Computed values

Within HISS+SOC, the (110) surface of NbVMo2 (Fm-3m) (4.4 Å film) is found to have a calculated band gap of 0.00 eV.
Within HSE06, a (110) film of AlPt$_{2}$Co$_{3}$ (~8 Å thick ({110} of the parent tetragonal lattice), outermost Al replaced by Mn) is found to have a calculated band gap of 0.00 eV.
the VTi$_{2}$WC$_{4}$(11$\bar{2}$0) surface (R3m, no. 160) (4.5 Å thick film) was studied in HSE12s, where its calculated band gap equals 0.00 eV.
The (10-10) surface of Hf5In (P-62m) (9.4 Å film) was studied in r2SCAN+D3(BJ), where its calculated band gap equals 0.00 eV.
the ordered Mg$_{0.4}$Cd$_{0.6}$S$_{0.8}$Te$_{0.2}$(11$\bar{2}$0) surface (R3m, no. 160) (8.3 Å thick film) was studied in PBEsol, where its calculated band gap equals 1.69 eV.
the Au$_{2}$Ti(101) surface (I4/mmm, no. 139) (12.7 Å thick film) was studied in HSE06, where its calculated band gap equals 0.00 eV.
AgC$_{2}$S$_{2}$O$_{6}$F$_{6}$ (silver(II) triflate) (P$\bar{1}$, no. 2) was studied in HSE06+D3(BJ), where its calculated band gap equals 0.00 eV.
the NiPS(010) surface (P2$_{1}$/c, no. 14) (10.9 Å thick film) was studied in HSE12s (remark: doubtful), where its calculated band gap equals 0.24 eV.
La$_{2}$Sb (Pnma, no. 62) was studied in r2SCAN, where its calculated band gap equals 0.00 eV. When La2Sb (I4/mmm) is measured, the band gap is 0 eV (a metal, no gap).
The (11-20) surface of NaLiBe2P2 (P-3m1) (3.6 Å film) was studied in LDA, where its calculated band gap equals 1.87 eV.
GaFe$_{3}$Si$_{2}$ (P6/mmm, no. 191) was studied in HSE06, where its calculated band gap equals 0.00 eV.
Within HSE06, the ZnNi$_{3}$Ta$_{2}$(10$\bar{1}$0) surface (P6$_{3}$/mmc, no. 194) (8.4 Å thick film) is found to have a calculated band gap of 0.00 eV.
Within HSE06, Sn$_{6}$Ni$_{4}$Y (I$\bar{4}$2m, no. 121) is found to have a calculated band gap of 0.00 eV.
Within LDA (VWN), W$_{2}$TaB$_{6}$ (R$\bar{3}$m, no. 166) is found to have a calculated band gap of 0.00 eV.
ordered Mg$_{0.5}$Hg$_{0.5}$S (Cm, no. 8) was studied in HSE06, where its calculated band gap equals 2.33 eV.
Within PBEsol, CoSi (cobalt monosilicide) (C2/m, no. 12) is found to have a calculated band gap of 0.00 eV.
ZrSHCl (R3m) was studied in mBEEF, where its calculated band gap equals 2.56 eV.
Within r2SCAN+rVV10, Rh$_{2}$MgSi (Cmcm, no. 63) is found to have a calculated band gap of 0.00 eV.
Within HISS, SnLa$_{2}$BaO$_{6}$ (P2$_{1}$/c, no. 14) is found to have a calculated band gap of 5.86 eV.
RbAlSe2 (Ama2) was studied in HSE06, where its calculated band gap equals 3.53 eV.
NaCu3ZrTe2S2 (Cmm2) was studied in HSE06, where its calculated band gap equals 2.28 eV.
The (110) surface of Ti3MoSi4 (Cmc21) (11.7 Å film) was studied in HSE06, where its calculated band gap equals 0.00 eV.
AgYSTe (P2$_{1}$, no. 4) was studied in HSE06, where its calculated band gap equals 1.52 eV.
Cd2ZnTe3 (C2) was studied in HISS+SOC, where its calculated band gap equals 1.67 eV.